Computed values

HSE06 gives Bi₂ScAlO₆ (space group #123) a calculated band gap of 1.9 eV.

r2SCAN predicts that W₂Mo (space group #69) has a volume of 16 Å³ per atom.

HSE06@PBE predicts that a 2D form of ordered HfTe₀.₅Se₀.₅S (biaxially strained in plane by +0.5%) has a calculated band gap of 1.5 eV.

r2SCAN gives SnCdSSe (space group #160) (in the unit cell of SnGeSSe) a lowest optical phonon at the zone centre (negative if imaginary) of 46.84 cm⁻¹.

PBE+D3(BJ) gives Sb₂SSeTe (space group #160) (under biaxial strain of -0.75% in the (0001) plane) a lattice constant a of 4.028 Å, a lattice constant c of 28.43 Å, a density of 6.014 g/cm³, a mean distance to the nearest neighbour of 2.849 Å, a shortest distance from S to its first shell of neighbours of 2.704 Å and a longest distance from S to its first shell of neighbours of 2.704 Å.

PBE gives RuNi7Si4 (space group P-3m1) (at 5 GPa) a volume of 11 Å³ per atom.

PBE predicts that Sb₂MnFeO₆ (space group #146) (remark: not the ground state) has a density of states within about 0.2 eV of the Fermi level of 0.465 states/eV per atom, a spin polarisation near the Fermi level of -85.30 % and a largest spin moment on one atom of 3.533 μB.

PBE predicts that ZrSn₂GeSi₂N₈ (space group #6) (uniaxial [001] strain of -4.5%, laterally clamped) has an energy relative to the unstrained cell of 14.62 meV/atom and a uniaxial stress, positive in tension of -6.427 GPa.